formula; method; shortest bond from adsorbate Hf to surface N [Å]; shortest bond from adsorbate Hf to surface Hf [Å]; shortest bond from adsorbate Br to surface Hf [Å]; shortest bond from adsorbate N to surface Hf [Å]; Hf-Br bond length within the adsorbate [Å]; Hf-N bond length within the adsorbate [Å]
HfNBr adsorbed on Hf/N-terminated HfN(100); rev-vdW-DF2; 2.09; 2.98; 2.84; 1.96; 2.74; 1.91